Computed values

compound, symmetry, case, theory, maximum first-shell Te–neighbour separation r_max [Å], strain perpendicular to the (001) plane [%]
titanium molybdenum vanadium telluride (TiMo2VTe8), "Pm, No. 6", -1.2% biaxial strain in the (001) plane, PBE+D3(BJ), 2.815, 0.852